compound & symmetry & system & theory & remark & calculated band gap [eV] & experiment \\
\hline
SnSi3O8 & P3 & - & PBEsol & - & 3.41 & - \\
TaNbO$_5$ & Pmn2$_1$ & -1.5% biaxial strain in the (001) plane & r2SCAN & - & 2.30 & - \\
ZrCl$_4$ (zirconium chloride) & P2/c & -2.4% biaxial strain in the (010) plane & HSE06@PBE & - & 5.17 & - \\
Co$_2$NiSi$_6$ & Immm & - & PW91 & - & 0.00 & - \\
CdHg3Zn2Se6 & P3m1 & - & r2SCAN & doubtful: the gap is so narrow that the bands may be crossed or inverted & 0.08 & - \\
MgHfO$_3$ (magnesium hafnate) & P4mm & - & TASK & - & 4.59 & - \\
Mn$_3$Co$_2$Ni & P4/mmm & +1.6% biaxial strain in the (001) plane, other dimensions held & PBE & - & 0.00 & - \\
CuAu-type In$_{0.5}$Ga$_{0.5}$As & - & +1.5% biaxial strain in the (001) plane, other dimensions held & HSE06 & - & 0.22 & In0.5Ga0.5As (alloy): band gap 0.8 eV (polycrystal, 100 K, direct, n = 5e16 to 2.5e18 cm-3, photoconductivity) \\
GaAl$_2$BN$_4$ & Pm & - & HSE06 & - & 4.88 & - \\
MnPS$_3$ (manganese thiophosphate) & C2/m & - & PBE0 & - & 3.48 & band gap 3.0 eV (monoclinic) \\
CsFeS$_2$ & Immm & - & PBE & doubtful: it relaxed to a cell whose proportions differ from the given one's by over 8% & 0.76 & - \\
Na$_6$SiWO$_8$ & P2 & -1% biaxial strain in the (100) plane & r²SCAN0 & - & 5.57 & - \\